Computed values

## a-Si₃N₄ with 4.3 NH₂/nm² and 4.3 NH/nm², reaction N-H* + MoF6 → N-MoF5* + HF, simulation cell cross-section 1.16 nm²
rev-vdW-DF2//r2SCAN+rVV10 results
remark: not checked against measurements; its edge-sharing tetrahedra may be unusually reactive; one patch of a glass that a learned potential made; the slab has a lower form
reaction energy with the products still adsorbed, referenced to the separated reactants: -0.57 eV
energy of the separated products relative to the separated reactants: -0.33 eV
by-product desorption energy: 0.24 eV

## zinc-blende BP (F-43m), interstitial Al, in the growth that favours it most, with chemical potentials relative to the elements of -0.79 eV for Al
r2SCAN with HSE06 band edges results
remark: a lower state may be missing; an unsure finite-size correction; not checked against measurements
ΔEf(q = +3) with the Fermi energy at the VBM: 4.99 eV
ΔEf(q = +2) with the Fermi energy at the VBM: 5.75 eV
midgap formation energy: 7.71 eV

## hydroxylated HfO₂ (monoclinic) (001), 7.6 bridging OH/nm^2, reaction O-H* + MoO2Cl2 → O-MoO2Cl* + HCl (first ligand exchange), periodic surface cell, 1.06 nm²
RPBE//r2SCAN+rVV10 results
remark: r2SCAN+rVV10 missed its lab check on barriers; a lower path may exist
Ea from the adsorbed state: 1.40 eV
energy of the transition state above the separated reactants: 1.18 eV
backward barrier from the adsorbed products: 1.22 eV

## gas-phase dissociative ionization e⁻ + Ru(dmbd)(CO)3 → Ru(dmbd)(CO)2 + CO⁺ + 2 e⁻, dmbd: 2,3-dimethylbutadiene
ωB97M-V//ωB97X-D3(BJ) results
remark: not checked against measurements
thermochemical onset at 0 K: 15.87 eV

## Si₄O₅N₂/Si(001) interface with a nearby nitrogen vacancy, interface 2, depth 3.7 Å into a-Si₄O₅N₂, 3 silicon neighbors
r2SCAN meta-GGA results
remark: one site in one model; a metastable level in HSE06; the same calculation in HSE06 missed its lab check
trap energy ET − EV for the 0/-1 transition, referenced to the Si valence band: 0.65 eV

## gas-phase reaction SnMe3(OPh) → SnMe3 + OPh
a collision-limit estimate on PBE0-D3(BJ) results
remark: not checked against measurements
log10 k∞ (s⁻¹), upper bound, 200 °C: -11.8
log10 k∞ (s⁻¹), upper bound, 300 °C: -6.4
log10 k∞ (s⁻¹), upper bound, 400 °C: -2.7

## Ti(NEt2)4 adsorbed on bare C54-TiSi2(001), non-dissociative adsorption, θ = 0.64 nm⁻²
r2SCAN+rVV10 results
remark: not checked against measurements; the thin slab distorts; the surface is metastable, as it has a lower form
adsorption energy, negative when adsorption is favourable: -1.90 eV

## pristine ruthenium (0001) substrate, Ru atom (bonded to 8 C, and to 3 Ru of the surface) of intact adsorbed (benzene)(1,3-cyclohexadiene)ruthenium, surface coverage 0.99 nm⁻²
PBEsol ΔSCF on r2SCAN+rVV10 geometries results
remark: its lab check passed, but had no case like this; partly dissociated, with a bond stretched by over 18%; at best metastable, as a reacted form is lower; less sure for a transition metal in a compound
Ru 3d5/2 binding energy (referenced to the Fermi level, calibrated to one measured line): 279.98 eV
ΔEB(Ru 3d5/2) relative to the substrate line: -0.01 eV

## amorphous form of InGaZnO₄, O atom (bonded to 1 In and 2 Ga; 3.33 Å from the defect) at interstitial H (charge -1; as a hydroxyl; nearest metals Zn at 2.4 Å, Ga at 2.4 Å, Zn at 2.7 Å, In at 3.1 Å and In at 3.3 Å)
r2SCAN meta-GGA results
remark: such values missed their lab check; a learned potential made the glass; metals trap two of the electrons, and in HSE06 such forms are almost never as stable as charge +1; includes a lasting rearrangement of the glass
¹⁷O C_Q: 4.83 MHz
asymmetry parameter η of the electric field gradient tensor: 0.83

## Si₂N₂O/Si(001) interface with a nearby nitrogen vacancy, 0.4 Å into Si from interface 2, 3-fold Si-coordinated site
HSE06 hybrid DFT results
remark: one site in one model
integrated spin density in charge state +3: 0.00 μB
smallest Si-Si interatomic distance across the vacant site (charge state +3): 2.43 Å
Hirshfeld spin population of the most spin-polarized atom, Si, charge state +3: 0.24 μB

## silicon (111) surface, fully chlorine-terminated with one Cl per top Si atom, after adsorbing 6.9 Cl per nm², 1.15 nm^2 surface supercell
HSE06//r2SCAN+rVV10 results
remark: a rebuilt layer, which a real surface needn't reach; r2SCAN+rVV10 missed its lab check on level shifts
vacuum-referenced VBM of the slab's upper half: -6.52 eV
lowest empty level of the top half of the slab, measured from vacuum: -4.85 eV

## amorphous SiO_x (x = 1.5) in a supercell of composition Si₄₄O₆₆, reaction Si-Si + H2O → Si-OH + H-Si of one molecule with one Si-Si bond, averaged over 2 representative bonds
PBE0-D3(BJ) on r2SCAN+rVV10 geometries results
remark: barely checked against measurements; the glass is a bond-switching model; probably about 0.2 eV too low, to judge by coupled cluster on molecules; many such bonds gave no path
barrier height ΔE‡ relative to the infinitely separated molecule and glass: 2.13 eV
activation barrier ΔE‡ referenced to the molecule's most stable precursor state at the bond: 2.58 eV

## MoSi₂ (moly disilicide) (I4/mmm, no. 139), freestanding 0.68-nm-thick (110)-oriented thin film, 3 atomic layers thick, top surface covered by an ordered nitrogen overlayer at 5.6 atoms nm⁻², T = 300 K, current ∥ [11̄1̄]
r2SCAN meta-GGA results
remark: not checked against measurements
width-normalized ballistic conductance at ΔEF = -0.2 eV: 3.89 G₀/nm
width-normalized ballistic conductance at ΔEF = -0.1 eV: 4.32 G₀/nm
width-normalized ballistic conductance at ΔEF = +0.1 eV: 3.20 G₀/nm
width-normalized ballistic conductance at ΔEF = +0.2 eV: 2.74 G₀/nm

## Al₆Re (Cmcm, no. 63)
r2SCAN meta-GGA results
remark: not checked against measurements
(ρ₀λ)_a, constant mean free path: 50.3 ×10⁻¹⁶ Ω m²
resistivity–mean free path product for transport along b, constant-λ approximation: 25.7 ×10⁻¹⁶ Ω m²
c-axis ρ₀λ figure of merit in the constant-mean-free-path approximation: 21.8 ×10⁻¹⁶ Ω m²
direction-averaged ρ₀λ product (constant mean free path approximation): 28.7 ×10⁻¹⁶ Ω m²

## 3R-MoS2 (R3m), interstitial Al
r2SCAN+rVV10 results
Q_Bader(Al), q = +3: 2.40 e
Q_Bader(Al), q = +2: 2.29 e
Q_Bader(Al), q = +1: 2.17 e

## SiH4 adsorbed on fluorinated rutile SnO2(110), with 4.7 terminal F and 4.7 bridging F per nm², coverage 0.78 per nm², intact
r2SCAN+rVV10 results
remark: at best metastable, as a reacted form is lower in r2SCAN+rVV10
net Bader charge of the adsorbate: 0.04 e
vacuum-level change caused by the adsorbate: -0.09 eV

## CH₃NCCH₂(ads) on CoSi₂(111) with Si termination
detailed balance with unit sticking on rev-vdW-DF2 results
remark: this method missed its lab check on binding energies
log10 of the thermal desorption rate constant k_des in s⁻¹ at 200 °C: -5.7
log10 of the thermal desorption rate constant k_des in s⁻¹ at 300 °C: -1.5
log10 of the thermal desorption rate constant k_des in s⁻¹ at 400 °C: 1.5

## gas-phase dissociative ionization e⁻ + SiCpH → SiH⁺ + Cp + 2 e⁻
r2SCAN-D4//ωB97X-D3(BJ) results
remark: not checked against measurements
thermochemical onset at 0 K: 11.22 eV

## the reaction cyclo[C(CH2CH3)(SiI3)CHCHCHCH]* → cyclo[C(CH2CH3)(SiI2)CHCHCHCH]* + I* on Ru/Si-terminated CsCl-type RuSi(110)
RPBE//rev-vdW-DF2 results
remark: the reactant is unbound in this method, so this means little
intrinsic activation energy of the surface step, from the adsorbed reactant: 0.49 eV

## the 180° domain wall on (21-30) in wurtzite ZnO, an IDB* with a kink every 2½ cells, whose step moves those kinks, at +2% biaxial strain across the polar axis
r2SCAN+rVV10 results
remark: this method missed its lab check
lattice expansion perpendicular to the wall plane: 6 pm

## bare NiSi(010), in the setting Pnma, whose b is the shortest axis, surface Ni atom (bonded to 4 Si, and to Ge of the adsorbate; 0.1 Å above the adsorbate-free surface's top heavy atom) beside reacted GeCl4 (split into Cl3Ge (on Ni and Si) and Cl (on Si)), coverage 0.89 per nm²
r2SCAN on r2SCAN+rVV10 geometries results
remark: the thin slab distorts; the surface is metastable, as it has a lower form; other products may be lower
ground-state Bader charge of Ni: -0.53 e
final-state Bader charge of Ni, including the core-hole charge: -0.14 e

## H_i defect in amorphous In-Ga-Zn oxide, cation ratio In:Ga:Zn = 4:1:1, mean across sites
HSE06 + transition-state theory with r2SCAN prefactors results
remark: a learned potential made the glass; not checked against measurements; only 5 of 28 sites gave a value; in r2SCAN it would probably ionise first at most sites; a larger cell would probably lower r2SCAN's barrier at most sites
common logarithm of the jump frequency in s⁻¹, lowest-barrier step from H on a metal to a hydroxyl group, charge -1, 100 °C: -2.1
common logarithm of the jump frequency in s⁻¹, lowest-barrier step from H on a metal to a hydroxyl group, charge -1, 250 °C: 2.4
common logarithm of the jump frequency in s⁻¹, lowest-barrier step from H on a metal to a hydroxyl group, charge -1, 400 °C: 4.9

## the aqueous cleavage of the Si-N bond of Si(NHSiH3)2(OH)-NHSiH3 (a cluster model of silicon nitride) by HF with HCl, 3 further explicit waters, etchant at 1 mol/L, its parts already together, associative path
ωB97M-V/SMD//B3LYP-D4 results
remark: this method missed its lab check; ωB97M-V's Si-N barriers are far below those from measured etch rates
Δ‡G at 25 °C (greatest increase from the reactants or any preceding local minimum): 27.4 kJ mol⁻¹
log10 of the Eyring rate constant per bond (s⁻¹) at 25 °C and 1 M preassociated etchant: 8.0

## the gas-phase reaction Hf(CH3O)(MeCp)2(CH3) + cyclo[NHSiH2NHSiH2] → Hf(cyclo[NSiH2NHSiH2])(MeCp)2(CH3) + CH3OH, second reactant: a molecular model of a silazane ring of two Si; surface modeled: silicon nitride
ωB97X-D3(BJ) results
remark: a structure keeps a stray imaginary mode
entropy of the singlet transition state relative to the separated reactants at 298 K and 1 bar: -212.4 J/(mol K)
change in zero-point energy on going from the free reactants to the singlet transition state: 0.1 kJ mol⁻¹